Calculated properties

compound & space group & theory & mean distance from Sn to its 4 nearest neighbours [Å] \\
\hline
ordered Sn$_{0.5}$Si$_{0.5}$O$_2$ & No. 5 & DFT-r2SCAN & 1.947 \\